Calculated properties

Task: estimate the DD-r2SCANH result for Sb incorporated on the P sublattice in orthorhombic Cu$_{3}$PS$_{4}$ (space group Pmn2$_{1}$, #31) (1 of 8 replaced).
Answer: calculated widest gap near the Fermi level 1.615 eV and calculated gap between filled and empty levels 1.615 eV

Task: estimate the r2SCAN+SOC result for the (100) surface plane of orthorhombic Ba$_{3}$Al$_{2}$Sn$_{2}$ intermetallic (space group Immm, #71) (thickness t = 11.4 Å).
Answer: density of states within about 0.2 eV of the Fermi level 0.823 states/eV per atom